Calculated properties

Ba4Ir2O9 [P-3m1], S_O defect (5-fold site), 1 out of 18; HSE; density of states N(E) averaged over approximately E_F ± 0.4 eV 0.115 states/eV per atom; degree of spin polarisation around E_F -98.41 %; net magnetic moment of the simulation cell (spin only) 8 μ_B; max. atomic spin moment m_s 1.123 μ_B
Fe4GaAl3 [Pmmm]; GGA-PBEsol; density of states N(E) averaged over approximately E_F ± 0.4 eV 1.101 states/eV per atom; degree of spin polarisation around E_F -57.51 %; max. atomic spin moment m_s 0.984 μ_B
Hf3S5Te [P3m1], Se_Te defect, 1 out of 4; r2SCAN+SOC (remark: doubtful); density of states N(E) averaged over approximately E_F ± 0.4 eV 0.158 states/eV per atom
Sc2V3O8 [C2/m], N_O defect (next to 1 Sc and 2 V), 1 out of 16; GGA-PBEsol; density of states N(E) averaged over approximately E_F ± 0.4 eV 0.445 states/eV per atom; degree of spin polarisation around E_F 58.06 %; net magnetic moment of the simulation cell (spin only) 8.713 μ_B; max. atomic spin moment m_s 1.329 μ_B
Lu2Ni2In [P4/mbm]; GGA-PBEsol; density of states N(E) averaged over approximately E_F ± 0.4 eV 0.681 states/eV per atom
La2RhPt3Si4 [C222], Sr_La defect, 1 out of 6; GGA-PBEsol; density of states N(E) averaged over approximately E_F ± 0.4 eV 0.508 states/eV per atom
ScAs [Cmcm]; GGA-PBEsol; density of states N(E) averaged over approximately E_F ± 0.4 eV 0.187 states/eV per atom
NiAgCu2 [I4/mmm], neutral V_Cu defect, 32 atoms per supercell; r²SCAN; density of states N(E) averaged over approximately E_F ± 0.4 eV 0.694 states/eV per atom
CoPd [P-6m2], Ni_Pd defect (site 1 of 2), x_Ni = 25%; AM05; density of states N(E) averaged over approximately E_F ± 0.4 eV 1.132 states/eV per atom; degree of spin polarisation around E_F -57.62 %; net magnetic moment of the simulation cell (spin only) 8.527 μ_B; max. atomic spin moment m_s 1.852 μ_B
SrCu2O3 [P2/m]; GGA-PBEsol (remark: doubtful: it relaxed to a cell whose proportions differ from the given one's by over 8%); density of states N(E) averaged over approximately E_F ± 0.4 eV 0.303 states/eV per atom
MnSn2SbO8 [Cmmm]; BLYP; density of states N(E) averaged over approximately E_F ± 0.4 eV 0.141 states/eV per atom; degree of spin polarisation around E_F 95.92 %; max. atomic spin moment m_s 3.562 μ_B
L12 TiPt3, Zr_Ti defect, x_Zr = 12.5%; GGA-PBEsol; density of states N(E) averaged over approximately E_F ± 0.4 eV 0.663 states/eV per atom
fluorite-type PtAl2, Ag_Al defect, 1 out of 16; AM05; density of states N(E) averaged over approximately E_F ± 0.4 eV 0.392 states/eV per atom
Ru2CoCu2Al5 [P4mm]; MS-PBEl; density of states N(E) averaged over approximately E_F ± 0.4 eV 0.392 states/eV per atom; degree of spin polarisation around E_F 2.78 %; max. atomic spin moment m_s 0.591 μ_B
In2AlTe4 [I-42m], neutral Al_i defect, 28 atoms per supercell; r2SCAN+rVV10+SOC; density of states N(E) averaged over approximately E_F ± 0.4 eV 0.185 states/eV per atom
ZrOsAs [P31m], Al_As defect (next to 6 Os and 3 Zr), 1 out of 9; GGA-PBEsol (remark: doubtful: the cells may differ in a second way, such as a distortion that only some of them made, so their differences needn't come from the stated change); density of states N(E) averaged over approximately E_F ± 0.4 eV 0.469 states/eV per atom